Calculated properties

We ran r2SCAN meta-GGA on TiOs/ZnO (0001) and found that its interface energy E_int is -0.42 J m⁻². We ran r²SCAN+rVV10 on Ag3Sn (100) on FeSi2 (110) and found that its shortest interfacial contact distance is 2.46 Å and its interface dipole (ID) is -0.29 eV. We ran r²SCAN+rVV10 on YSe (100) on LaP (100) (remark: this method failed a lab check: work of separation) and found that its work of separation is 0.77 J m⁻². When monolayer WSSe (S side down) on TiN(110) is calculated with r²SCAN+rVV10 with HSE06 band edges (remark: this method failed a lab check: a barrier's change between two contacts, against spectra), the electron barrier height is 0.277 eV and the hole barrier height is 1.653 eV. We ran r²SCAN+rVV10 with HSE06 band edges on the MgAl2Se4 (0001)/MnF2 (100) heterojunction and found that its valence band offset ΔE_v (positive if lower in MnF2) is 1.86 eV and its conduction band offset ΔE_c (positive if lower in MnF2) is -1.00 eV. When the crystalline Mo3VN4/a-HfO2 interface is calculated with r2SCAN meta-GGA (remark: a learned potential made the glass; this method failed its lab check), the gate electrode EWF is 4.101 eV. When largely disordered W3La on amorphous HfO2 with 2 O/nm² between them is calculated with r2SCAN meta-GGA (remark: a learned potential made the glass; this method failed its lab check), the gate electrode EWF is 3.524 eV. When a Hf2Ge (112)/Sr3SiO5 (110) Schottky contact is calculated with r²SCAN+rVV10 with HSE06 band edges (remark: this method failed a lab check: a barrier's change between two metals on one substrate), the electron barrier height is 1.89 eV and the hole barrier height is 3.73 eV. We ran r2SCAN meta-GGA on Pd5B2/GaN (000-1) and found that its interface energy E_int is 1.06 J m⁻². When a PtSn (10-11)/GeSe (100) Schottky contact is calculated with r²SCAN+rVV10 with HSE06 band edges (remark: this method failed a lab check: a barrier's change between two metals on one substrate), the electron barrier height is 0.68 eV and the hole barrier height is 0.66 eV. We ran r²SCAN with HSE06 band edges on Rh2Sn/Ga2AsSb (001) (remark: this method failed its lab check) and found that its electron barrier height is 0.19 eV and its hole barrier height is 0.22 eV. When amorphous SiO2/largely crystalline HfO2 with a mixed oxide layer of 50% Gd and 50% Ge is calculated with r2SCAN meta-GGA (remark: a learned potential made the glass), the ΔV_th is -0.280 V, the added stack thickness Δt is 2.674 Å and the formation energy E_f per cation (crystalline oxide reference) is 0.050 eV. We ran r2SCAN meta-GGA on the crystalline CuPt/a-ZrO2 interface (remark: a learned potential made the glass) and found that its metal work function after separation from the dielectric is 5.289 eV and its rigid work of separation is 1.140 J m⁻². When the SrBi2Ta2O9 (110)/Li2O (111) heterojunction is calculated with r²SCAN+rVV10 with HSE06 band edges, the valence band offset ΔE_v (positive if lower in Li2O) is -0.90 eV and the conduction band offset ΔE_c (positive if lower in Li2O) is -3.83 eV. When InGaP2 covered by a-Ti0.7Ge0.3O2 is calculated with dielectric-dependent PBE0 (remark: a learned potential made the glass; this method failed its lab check), the computed electronic band gap of the insulating layer is 5.553 eV. When the InP–In0.8125Ga0.1875As0.75P0.25 heterointerface, coherently strained to (001)-oriented InP is calculated with HSE06 + SOC, the conduction band offset ΔE_c (positive if lower in InP) is -0.323 eV, the valence band offset ΔE_v (positive if lower in In0.8125Ga0.1875As0.75P0.25) is -0.394 eV, the computed band gap of InP is 1.384 eV and the computed band gap of In0.8125Ga0.1875As0.75P0.25 is 0.668 eV.